Calculated properties

| Crystal | Symmetry | Theory | Remark | Result | measured |
|---|---|---|---|---|---|
| YFe2Co2 | I4/mmm | r²SCAN | - | net spin moment 1.55 Bohr magnetons per atom | - |
| FeTaO4 | C2/m | r²SCAN | - | largest site-resolved magnetic moment 3.81 Bohr magnetons; net magnetization 0.00 T; energy by which FM order is favored over the best competing order -109.1 meV per magnetic atom | FeTaO4 (P42/mnm): ordered moment = 2.96 μB (for Fe, 77 K) |
| tetragonal perovskite PbTiO3 | - | r2SCANh | - | ΔHf -2.55 eV atom⁻¹ | formation enthalpy = -1198.7 kJ/mol (macedonite, 298.15 K) |
| Li2MnOS | I212121 | r²SCAN | - | V/N 12.4 Å³ per atom | - |
| Pb2CoWO6 | C2/m | r2SCAN+U | - | mass density 9.78 g/cm³; formation energy with respect to competing phases 19 meV/atom | - |
| V2GaC MAX phase | - | r²SCAN | - | ΔHf -0.59 eV atom⁻¹ | - |
| CaGd2InN | P4/mmm | r²SCAN | - | incompressibility 77 GPa | - |
| Na2CuMgF7 | Imma | r²SCAN | - | mass density 3.37 g/cm³; formation energy with respect to competing phases 14 meV/atom; cohesive energy (E_coh) 4.03 eV atom⁻¹ | - |
| alpha-NaFeO2-type KBiS2 | - | GGA-PBE | - | net spin moment 0.00 Bohr magnetons per atom | - |
| MnO(OH) | P21 | r2SCAN+U+rVV10 | - | largest site-resolved magnetic moment 3.40 Bohr magnetons; net magnetization 1.41 T; energy by which FM order is favored over the best competing order 7.6 meV per magnetic atom | - |
| CaBe2F6 | C2 | HSE | - | V/N 13.2 Å³ per atom | - |
| CaHI | P4/nmm | r2SCAN+rVV10 | - | E_exf per unit area 14.8 meV/Å^2; isolated-layer ionization energy IE (work function if metallic) 6.81 eV; total magnetic moment per area of an isolated single layer 0 μB per nm²; calculated monolayer Eg,dir − Eg 0.16 eV; calculated band gap increase from bulk to freestanding monolayer 0.71 eV | - |
| BaRuOsO6 | P-6c2 | r²SCAN | - | mass density 6.44 g/cm³; formation energy with respect to competing phases -1 meV/atom; cohesive energy (E_coh) 5.41 eV atom⁻¹ | - |
| TlThF5 | P21/m | r²SCAN | - | ΔHf -3.73 eV atom⁻¹ | - |
| KFe2F6 | Imm2 | r2SCAN+U | - | net spin moment 0.11 Bohr magnetons per atom | - |
| MnFe2P6 | Pnnm | GGA-PBE | - | V/N 12.9 Å³ per atom | - |
| ordered Na0.2Li0.8F | R-3m | r²SCAN | - | calculated energy gap 8.74 eV | - |
| Ag3PSe4 | Pmn21 | r2SCAN+rVV10 | - | net spin moment 0.00 Bohr magnetons per atom | - |
| V3N2 | R-3 | GGA-PBE | - | mass density 6.02 g/cm³; formation energy with respect to competing phases 106 meV/atom; cohesive energy (E_coh) 6.29 eV atom⁻¹; D(EF) 0.52 per eV per atom | - |
| Tl2Hg3S4 | C2 | optB88-vdW | - | net spin moment 0.00 Bohr magnetons per atom | - |
| RbHg2F6 | P4/mmm | r²SCAN | metallic, and in good metals electrons carry most of the heat | mean sound velocity (Debye average) 2.06 km s⁻¹; fastest elastic wave speed in any crystal direction 4.63 km s⁻¹; slowest speed of sound in any crystal direction 1.49 km s⁻¹; polycrystalline acoustic impedance 23.6 MRayl; amorphous limit of the lattice thermal conductivity at 300 K from the Cahill model 0.58 W/m-K | - |
| Cu4O5 | C2/c | r²SCAN | - | mass density 5.81 g/cm³; formation energy with respect to competing phases 76 meV/atom; cohesive energy (E_coh) 3.92 eV atom⁻¹ | - |
| RuCl2F2 | P21/c | r2SCAN+rVV10 | - | largest site-resolved magnetic moment 1.01 Bohr magnetons; net magnetization 0.00 T; energy by which FM order is favored over the best competing order -7 meV per magnetic atom | - |
| ordered PtSn0.5Si0.5 | P212121 | the RPA on formation and cohesion (on PBEsol's orbitals) | from white Sn | RPA-calculated E_form -0.59 eV atom⁻¹ | - |
| As4S7 | P1 | r2SCAN+D4 | - | calculated energy gap 1.99 eV | - |
| LiAsTeS | Cm | HSE | - | calculated energy gap 0.43 eV | - |
| HoAgSe2 | R-3m | r²SCAN | - | ΔHf -1.35 eV atom⁻¹ | - |
| FeNiP | P21/m | r²SCAN | - | V/N 11.3 Å³ per atom | - |
| EuWO4 | I41/a | r2SCAN+U, with Eu²⁺ and U = 5 eV | - | lowest empty 4f level in r2SCAN+U 13.6 eV; top of the occupied 4f states (r2SCAN+U) 2.9 eV | - |
| Ba3ThSe7 | Imm2 | r2SCAN+rVV10 | - | incompressibility 44 GPa | - |
| RbAlSn2Te6 | P1 | HSE | - | calculated smallest direct gap 1.73 eV | - |
| BaPt2Al4Sn | P4mm | r²SCAN | - | V/N 21.0 Å³ per atom | - |